## 4H-SiC (P63mc), Sc on Si's site next to Si on C's site, 4H polytype, charge 0, spin 1/2, on the quasi-cubic site of C and the quasi-cubic site of Si, about C3v symmetry, nucleus: Si with 4 C at 1.90 Å, 3.22 Å from the atom with the most spin
PBEsol on HSE06 geometries results
remark: the isotropic part lacks core polarization
A_iso(²⁹Si): -25.2 MHz
²⁹Si anisotropic hyperfine parameter b (with A∥ = a + 2b): -0.36 MHz